Within SCAN, HfSnSe4 (P4/mmm) is found to have a D(E) averaged from about 0.2 eV below to about 0.2 eV above E$_{F}$ of 0.556 states/eV per atom.

Within r²SCAN, tetragonal Gd$_{2}$O$_{3}$ (P$\bar{4}$m2, #115) (remark: doubtful: it includes the strain energy of another functional's geometry) is found to have an energy relative to the C2/m phase of 213.9 meV atom⁻¹.

Within GGA-PBE, cubic Sn$_{3}$Ga (Fm$\bar{3}$m, #225) (at 3 GPa) (remark: doubtful) is found to have an avg. Fermi velocity v$_{F}$ of 11.19 10⁵ m/s.

tetragonal SnTaSr$_{2}$O$_{6}$ (P4/mmm, #123) (at 5 GPa) was studied in LAK, where its D(E) averaged from about 0.2 eV below to about 0.2 eV above E$_{F}$ equals 0.344 states/eV per atom.

orthorhombic ordered GaP$_{0.25}$Sb$_{0.75}$ (Pmm2, #25) (at the lattice parameters of In$_{4}$PSb$_{3}$) was studied in r²SCAN, where its Debye temperature Θ$_{D}$ from the average sound velocity equals 247.0 K.

Within GGA-PBEsol, W3Mo5N8 (Cm) (+2% biaxial strain in the (001) plane) is found to have a mean atomic volume of 10.2 Å^3/atom.

Within BLYP, cubic SnAuNi$_{2}$ (Fm$\bar{3}$m, #225) is found to have a mean atomic volume of 16.0 Å^3/atom.

trigonal MoNbS$_{2}$Se$_{2}$ (P3m1, #156) was studied in GGA-PBE, where its computed band gap E$_{g}$ equals 0.00 eV.